DFT results

orthorhombic PbCd3Se3Te in No. 25, +1.5% biaxial strain in the (010) plane | rev-vdW-DF2 | calculated VBM–CBM gap: 1.09 eV
trigonal Ga2BP3 in No. 156, -2.25% biaxial strain in the (0001) plane | r2SCAN | calculated VBM–CBM gap: 0.86 eV
tetragonal SrMgO2 in No. 129, on the lattice of BaMgO2 | HSE06 | calculated VBM–CBM gap: 4.12 eV
tetragonal CaCrO4 in No. 141 | B3LYP | calculated VBM–CBM gap: 3.89 eV
Cs2RbIrO6 in Fm-3m | HSE06 | calculated VBM–CBM gap: 1.51 eV
rhombohedral Ag3TaSSe3 in No. 160 | TM | calculated VBM–CBM gap: 1.58 eV
tetragonal BeAu2SiSe4 in No. 121 | optPBE-vdW | calculated VBM–CBM gap: 0.00 eV
tetragonal NbPt2Zn3 in No. 123 | AM05 | calculated VBM–CBM gap: 0.00 eV
tetragonal Ti3MoCuNi in No. 139, +2% biaxial strain in the (110) plane | HSE12s | calculated VBM–CBM gap: 0.00 eV
Y2CuAgC in P4/mmm | HSE06 | calculated VBM–CBM gap: 0.00 eV
orthorhombic Ba2SnOS3 in No. 71 | HSE06 | calculated VBM–CBM gap: 1.67 eV
cubic Be4Se3O in No. 215 | HSE06 | calculated VBM–CBM gap: 2.52 eV
tetragonal YScV2O8 in No. 82, +1.5% biaxial strain in the (001) plane | LDA | calculated VBM–CBM gap: 2.40 eV
TlPS3 in Immm | LDA | calculated VBM–CBM gap: 1.33 eV
cubic Gd3ScS in No. 221 | PBEsol | calculated VBM–CBM gap: 0.00 eV
trigonal Al2BP3 in No. 156 | DD-RSH-CAM | calculated VBM–CBM gap: 1.79 eV